First-principles data

With DFT-r2SCAN, we obtain for a (0001) slab of NaNbO2 (P6_3/mmc) a valence band maximum below the vacuum level of 2.73 eV.